{"formula": "La2Pt2SiGe3", "sg": "Amm2, No. 38", "xc": "PBEsol", "formation energy [eV/atom]": -0.98}
{"formula": "TiFeCuAl(110) surface", "sg": "F-43m, No. 216", "case": "d_slab = 12.4 Å", "xc": "HSE06", "work function [eV]": 4.33}
{"formula": "Fe5O8(110) surface", "sg": "C2/m, No. 12", "case": "d_slab = 4.8 Å", "xc": "r²SCAN+rVV10", "largest spin moment on one atom [μB]": 3.920}
{"formula": "Pd2NiF8", "sg": "C2/m", "case": "(100) surface, 4.5 Å film", "xc": "r2SCAN", "remark": "not the ground state", "mean distance to the nearest neighbour [Å]": 1.930, "distance between the film's outermost nuclei [Å]": 2.255, "shortest distance between two atoms [Å]": 1.725}
{"formula": "Ti2TaGe2(100) surface", "sg": "P4/mbm, No. 127", "case": "d_slab = 10.2 Å", "xc": "PBEsol", "surface energy [J/m2]": 2.57}
{"formula": "Te2Se", "sg": "P63mc, No. 186", "case": "sheet, 1 monolayer", "xc": "r²SCAN+D3(BJ)", "electron effective mass [m_e]": 0.11}
{"formula": "Ti2Ru4PtAl3", "sg": "R3m, No. 160", "case": "neutral platinum on the ruthenium site (site 2 of 4), calculated in a cell of 30 atoms", "xc": "HSE06", "density of states within about 0.4 eV of the Fermi level [states/eV per atom]": 0.163}
{"formula": "Ni2SnTe2", "sg": "P63/mmc, No. 194", "xc": "rev-vdW-DF2", "volume [Å³/atom]": 20.7}
{"formula": "SrRh4P3", "sg": "P4/mmm, No. 123", "case": "neutral rhodium vacancy, calculated in a cell of 32 atoms", "xc": "vdW-DF2", "density of states within about 0.4 eV of the Fermi level [states/eV per atom]": 0.441}
{"formula": "BiSO(100) surface", "sg": "I4/mmm, No. 139", "case": "d_slab = 3.9 Å", "xc": "r²SCAN+D3(BJ)-ATM", "ionization potential [eV]": 5.41}
{"formula": "TiPd14Sn", "sg": "P4/mmm, No. 123", "case": "neutral titanium on the palladium site (site 3 of 5), calculated in a cell of 32 atoms", "xc": "HISS", "density of states within about 0.4 eV of the Fermi level [states/eV per atom]": 0.425}
{"formula": "ordered Zr0.8Ti0.2N", "sg": "I4/m, No. 87", "xc": "r2SCAN", "density of states within about 0.2 eV of the Fermi level [states/eV per atom]": 0.390}
{"formula": "Ti5Ru8Al3", "sg": "P2/m, No. 10", "case": "neutral titanium vacancy (next to 1 Al, 8 Ru and 5 Ti), calculated in a cell of 32 atoms", "xc": "r2SCAN", "mean outward shift of the defect site's first shell of neighbours [Å]": -0.025, "largest shift of a host atom [Å]": 0.070}
{"formula": "Ru3Ir(100) surface", "sg": "Pmmn, No. 59", "case": "d_slab = 8.5 Å", "xc": "PBEsol", "density of states within about 0.2 eV of the Fermi level [states/eV per atom]": 1.106}
{"formula": "InGa4NAs4(010) surface", "sg": "Cm, No. 8", "case": "d_slab = 5.9 Å", "xc": "PET-OMAD-S (machine-learned potential)", "surface energy [J/m2]": 0.57}
{"formula": "Zn2SeTe", "sg": "P-4m2", "case": "Cl substituting for Se, 1 in 8", "xc": "PBEsol", "substitution energy [eV]": 1.12}